Simulation summary

| Compound | Case | Functional | Remark | log10 γ (reaction probability per gas-phase collision with the surface, no blocking by the layer, 300 °C) |
|---|---|---|---|---|
| surface reaction SiHCl₃_ad → SiHCl₂_ad + Cl_ad on Si-terminated WSi₂(112) (tetragonal phase) in the presence of 6.4 coadsorbed Br per nm² | surface cell area 1.24 nm² | harmonic transition-state theory on optB88-vdW//rev-vdW-DF2 | the same calculation in rev-vdW-DF2 missed its lab check on clean surfaces' barriers; the layer has a lower arrangement that the search missed; the barrier may be too high, as the path starts above the reactants' lowest state; the surface itself rearranges; the layer rearranges into a higher form than its reference, and a lower one may exist | -17.9 |